First-principles data

Calculations on Sn5Ga2Sr5 (#12) with r2SCAN yield a N_4d(E_F) of Sr in states/(eV·Sr atom) of 0.33, a N_4s(E_F) of Ga in states/(eV·Ga atom) of 0.009, a N_4p(E_F) of Ga in states/(eV·Ga atom) of 0.24, a N_5s(E_F) of Sn in states/(eV·Sn atom) of 0.022 and a N_5p(E_F) of Sn in states/(eV·Sn atom) of 0.51. Calculations on ZnAu2Pd9 (#123) with r2SCAN yield a N_4d(E_F) of Pd in states/(eV·Pd atom) of 1.26, a N_5d(E_F) of Au in states/(eV·Au atom) of 0.18 and a N_3d(E_F) of Zn in states/(eV·Zn atom) of 0.010. Calculations on Ni12Zn3Ga (P4/mmm) with r2SCAN yield a N_3d(E_F) of Ni in states/(eV·Ni atom) of 0.66, a N_3d(E_F) of Zn in states/(eV·Zn atom) of 0.024, a N_4s(E_F) of Ga in states/(eV·Ga atom) of 0.15 and a N_4p(E_F) of Ga in states/(eV·Ga atom) of 0.15. With r2SCAN, we obtain for PtYP (#194) a N_4d(E_F) of Y in states/(eV·Y atom) of 0.77, a N_5d(E_F) of Pt in states/(eV·Pt atom) of 0.14 and a N_3p(E_F) of P in states/(eV·P atom) of 0.13. Calculations on Ta6CoSn2 (P-62m) with r2SCAN yield a N_5d(E_F) of Ta in states/(eV·Ta atom) of 0.59, a N_3d(E_F) of Co in states/(eV·Co atom) of 0.45, a N_5s(E_F) of Sn in states/(eV·Sn atom) of 0.008 and a N_5p(E_F) of Sn in states/(eV·Sn atom) of 0.043. Calculations on Ga3ZnCa6 (#11) with r2SCAN yield a N_3d(E_F) of Ca in states/(eV·Ca atom) of 0.29, a N_3d(E_F) of Zn in states/(eV·Zn atom) of 0.005, a N_4s(E_F) of Ga in states/(eV·Ga atom) of 0.031 and a N_4p(E_F) of Ga in states/(eV·Ga atom) of 0.20. With r2SCAN, we obtain for Al7Au2Y3 (#166) a N_4d(E_F) of Y in states/(eV·Y atom) of 0.75, a N_5d(E_F) of Au in states/(eV·Au atom) of 0.055 and a N_3p(E_F) of Al in states/(eV·Al atom) of 0.19. Calculations on Al3FeBa (#221) with r2SCAN yield a N_5d(E_F) of Ba in states/(eV·Ba atom) of 0.59, a N_3d(E_F) of Fe in states/(eV·Fe atom) of 0.46 and a N_3p(E_F) of Al in states/(eV·Al atom) of 0.14.